1. Hf2MoO6 (P-1), iron dopant on a molybdenum site, 1 of 4 replaced: r²SCAN total magnetic moment per cell 8.012 μB, largest local spin magnetic moment μ_spin 3.714 μB
2. Mg3MoO6 (R-3), neutral interstitial magnesium, simulation box of 40 atoms: DFT-LDA total magnetic moment per cell 2 μB, largest local spin magnetic moment μ_spin 0.685 μB
3. FeSb3Zr5 (P63/mcm), lead dopant on an antimony site, 1 of 12 replaced: HSE (remark: doubtful: the cell may not be fully relaxed) total magnetic moment per cell 5.987 μB, largest local spin magnetic moment μ_spin 2.444 μB
4. Al6Co2Ni3Rh (Amm2), palladium dopant on a cobalt site (site 2 of 2), 1 of 4 replaced: GGA-PBEsol (remark: doubtful) total magnetic moment per cell 0.838 μB
5. FIrS (R3m), iodine dopant on a sulfur site, 1 of 16 replaced: r2SCAN+D3(BJ) total magnetic moment per cell 1 μB, largest local spin magnetic moment μ_spin 0.163 μB
6. orthorhombic lanthanum gallium oxide, titanium dopant on a lanthanum site, 1 of 8 replaced: WC total magnetic moment per cell 1 μB, largest local spin magnetic moment μ_spin 0.934 μB
7. NbO5Ta (C2), nitrogen dopant on an oxygen site (site 2 of 6), 5% N doping: GGA-PBEsol total magnetic moment per cell 1 μB, largest local spin magnetic moment μ_spin 0.458 μB
8. GeHfO8Ti2 (Pmm2), nitrogen dopant on an oxygen site (site 6 of 8), 1 of 32 replaced: r2SCAN+D3(BJ) total magnetic moment per cell 1 μB, largest local spin magnetic moment μ_spin 0.717 μB
9. In3Ga3Al2N8 (Pm), neutral N vacancy (site 8 of 8), 32-atom cell: GGA-PBEsol (remark: doubtful) total magnetic moment per cell 0.238 μB, largest local spin magnetic moment μ_spin 0.016 μB
10. F5InZn (C2/c), neutral fluorine-site vacancy (site 3 of 3), simulation box of 28 atoms: r2SCAN+D3(BJ)-ATM total magnetic moment per cell 1 μB, largest local spin magnetic moment μ_spin 0.172 μB
11. beta-bismuth orthoniobate, platinum dopant on a bismuth site (7-fold site), 12.5% Pt doping: r²SCAN total magnetic moment per cell 1 μB, largest local spin magnetic moment μ_spin 0.457 μB
12. AgF6KSi (P312), magnesium dopant on a silver site, 1 of 6 replaced: r²SCAN total magnetic moment per cell 1 μB
13. tetragonal zircon BiVO4 (I41/amd), Ag substituting for V, 1 in 6: WC (remark: doubtful: the moment doesn't fit the electron count, so bands are partly filled on this k-mesh) total magnetic moment per cell 1.111 μB, largest local spin magnetic moment μ_spin 0.265 μB
14. CdMg2O5Zn2 (Imm2), copper dopant on a zinc site (site 1 of 2), 1 of 10 replaced: GGA-PBEsol total magnetic moment per cell 1 μB, largest local spin magnetic moment μ_spin 0.572 μB
15. Cl6CsInK2 (R3), strontium dopant on a potassium site (site 2 of 2), 1 of 6 replaced: mTASK total magnetic moment per cell 1 μB, largest local spin magnetic moment μ_spin 0.450 μB
16. MgZn3S4 (Cm), Ga substituting for Zn (site 1 of 3), 1 in 12: r2SCAN+D4 (remark: doubtful: the moment doesn't fit the electron count, so bands are partly filled on this k-mesh) total magnetic moment per cell 0.778 μB, largest local spin magnetic moment μ_spin 0.210 μB
17. S3SeSnTi, neutral selenium-site vacancy (next to 2 Sn and 1 Ti) in a sheet, simulation box of 36 atoms: DFT-LDA total magnetic moment per cell 0.000 μB, largest local spin magnetic moment μ_spin 0.000 μB
18. NiO (R-3m), Te substituting for Ni, 1 in 14: GGA-PBEsol total magnetic moment per cell 0.000 μB, largest local spin magnetic moment μ_spin 1.300 μB
19. magnesium indium selenide (P-42m), antimony dopant on a selenium site, 1 of 16 replaced: GGA-PBEsol total magnetic moment per cell 1 μB, largest local spin magnetic moment μ_spin 0.334 μB
20. As2SSe2 (C2/m), Cl substituting for Se (3-fold site), 1 in 12: rVV10 (remark: doubtful: the moment doesn't fit the electron count, so bands are partly filled on this k-mesh) total magnetic moment per cell 0.647 μB, largest local spin magnetic moment μ_spin 0.111 μB
21. molybdic oxide-II, lutetium dopant on a molybdenum site, 1 of 8 replaced: r2SCAN+rVV10 total magnetic moment per cell 3 μB, largest local spin magnetic moment μ_spin 1.472 μB
22. wurtzite-stannite CdCu2S4Si, cobalt dopant on a silicon site, 1 of 4 replaced: r²SCAN total magnetic moment per cell 3 μB, largest local spin magnetic moment μ_spin 2.273 μB
23. vanadium mononitride (I41md), nickel dopant on a vanadium site, 1 of 18 replaced: r²SCAN total magnetic moment per cell 0.953 μB, largest local spin magnetic moment μ_spin 0.176 μB
24. Sn2GeSi3N8 (C2/m), Al substituting for Si (6-fold site), 1 in 6: r2SCAN+D3(BJ) (remark: doubtful: the moment doesn't fit the electron count, so bands are partly filled on this k-mesh) total magnetic moment per cell 0.719 μB, largest local spin magnetic moment μ_spin 0.108 μB